Computed values

Q: What does r2SCAN+rVV10 give for the (010) surface of In2SiS3 (space group P-1)?
A: The χ (semilocal DFT) is 3.32 eV and the semilocal IP is 4.91 eV.

Q: What does HSE06 hybrid DFT give for Cd2 Hg2 Se5 Zn1 (space group I4̄m2, No. 119)?
A: The calculated Eg (direct) is 0.78 eV.

Q: What does r2SCAN meta-GGA give for the B1 Na1 Pd3(100) surface (space group Pm3̄m, No. 221) (remark: on the NaPd side of (100), with the saddle 0.49 eV below the gas)?
A: The dissociative adsorption barrier of gas-phase H₂S (r2SCAN) is 0.00 eV.

Task: estimate the r2SCAN meta-GGA result for Mo1 Ti2 Zn1 (space group P4/mmm, No. 123).
Answer: volume 15.7 Å³/atom

Task: estimate the r2SCAN meta-GGA result for Ge32 Ir1 Sc15 (space group Cm, No. 8).
Answer: magnetic moment per atom 0.00 Bohr magnetons per atom

As measured, PdTe2 (CdI2 type, P-3m1) has a density of 8.29 g/cm³ (polycrystal).
Q: What does r2SCAN+rVV10 give for merenskyite (PdTe₂) (non-spin-polarized)?
A: The D_calc is 8.18 g/cm^3, the energy of cohesion is 3.50 eV atom⁻¹ and the DOS at EF is 0.473 per eV per atom.

Task: estimate the r2SCAN meta-GGA result for B1 Bi1 O3 (space group P2₁/c, No. 14).
Answer: modulus of elasticity in shear 33 GPa and E 85 GPa

Q: What does r2SCAN+rVV10 give for the Mg1 O6 Sr2 Te1(110) surface (space group C2/m, No. 12) (remark: about 2.3 eV more on a face of like energy)?
A: The χ (semilocal DFT) is 1.02 eV and the semilocal IP is 4.65 eV.

Q: What does HSE06 hybrid DFT give for Ge1 Te4 Zn2 (space group I4̄2m, No. 121)?
A: The calculated Eg is 1.35 eV.

Task: estimate the r2SCAN meta-GGA result for Mo24 Pt1 W7 (space group Fm3̄m, No. 225).
Answer: volume 15.7 Å³/atom

Q: What does r2SCAN+U give for O48 Ru1 Si16 W7 (space group C2, No. 5) (remark: the magnetic order is undecided)?
A: The magnetic moment per atom is 0.17 Bohr magnetons per atom.

Q: What does r2SCAN meta-GGA give for the triclinic Mg₂V₂O₇(1̄12) surface?
A: The specific surface energy is 0.66 J/m2.

Task: estimate the r2SCAN meta-GGA result for Ge1 Nd2 S1 (space group C2/c, No. 15).
Answer: E_form -1.70 eV atom⁻¹

Task: estimate the r2SCAN meta-GGA result for the (011) surface of Pr3Cu4Sn4 (space group Immm) (slab: large).
Answer: H adsorption energy (r2SCAN) -0.203 eV

Q: What does r2SCAN+rVV10 give for the (211) surface of In3SbSe2 (space group I4/mmm)?
A: The specific surface energy is 0.52 J/m2.

Task: estimate the r2SCAN+U result for AcVO4 (space group I41/amd).
Answer: formation energy of a surface O vacancy 4.72 eV

Q: What does r2SCANh give for Hf3 In1 N1 (space group Cmcm, No. 63)?
A: The volume is 17.7 Å³/atom.

Task: estimate the SCAN result for Sc2O3 (space group R-3c).
Answer: magnetic moment per atom 0.00 Bohr magnetons per atom

Q: What does r2SCAN+rVV10 give for Ac2 Sn1 Te1 (space group I4₁/amd, No. 141)?
A: The modulus of elasticity in shear is 28 GPa and the E is 71 GPa.

Q: What does r2SCAN+rVV10 give for Br1 F2 Nd1 (space group R3̄m, No. 166)?
A: The D_calc is 5.73 g/cm^3 and the ΔE vs. competing phases is -14 meV atom⁻¹.

Task: estimate the HSE06+D3 result for Cl4 Pt4 Te3 (space group P1̄, No. 2).
Answer: magnetic moment per atom 0.00 Bohr magnetons per atom

Task: estimate the r2SCAN meta-GGA result for B4 Ir5 Y2 (space group Fmmm, No. 69).
Answer: E_form -0.83 eV atom⁻¹

Task: estimate the r2SCAN+rVV10 result for a neutral vacant Sn site in Hg1 Se1 Sn1 (space group Cmme, No. 67) (Sn-rich regime).
Answer: energy of formation 0.69 eV

Q: What does r2SCAN meta-GGA give for Ge1 Nb1 Sb1 (space group P4/nmm, No. 129)?
A: The bulk resistivity at room temperature is 37.6 μΩ cm.

Task: estimate the r2SCAN meta-GGA result for Be1 Cu2 Sn1 Te4 (space group I4̄, No. 82).
Answer: magnetic moment per atom 0.00 Bohr magnetons per atom

Q: What does DFT (PBEsol) give for B1 Hf2 N1 (space group Cmcm, No. 63)?
A: The E_form is -1.35 eV atom⁻¹.

Task: estimate the G0W0 from r2SCAN result for B3 Ca4 Dy1 O10 (space group Cm, No. 8) (atoms: as cut) (remark: 4f levels left out).
Answer: calculated electronic energy gap Eg in the G0W0 approximation 7.43 eV

Task: estimate the DD-RSH-CAM with spin-orbit coupling result for Cu1 Ga1 Mg1 Te3 (space group Cm, No. 8).
Answer: calculated DD-RSH-CAM minimum direct gap minus fundamental gap 0.09 eV

Task: estimate the r2SCAN meta-GGA result for Ba4Pt (space group P2/m) (remark: the magnetic order is undecided).
Answer: maximum local magnetic moment 0.02 Bohr magnetons, saturation magnetization 0.02 T and unsigned degree of spin polarisation at EF 10 %

Q: What does r2SCAN meta-GGA give for the In2 Rh3 Y1(101̄3) surface (space group P3̄m1, No. 164)?
A: The specific surface energy is 1.43 J/m2.

Q: What does r2SCAN+rVV10 give for As4Te3Se3 (space group Cm)?
A: The E_form is -0.06 eV atom⁻¹.

Q: What does r2SCAN meta-GGA give for the B2 Ca1 Ir2(011) surface (space group Fddd, No. 70)?
A: The work function Φ is 3.29 eV.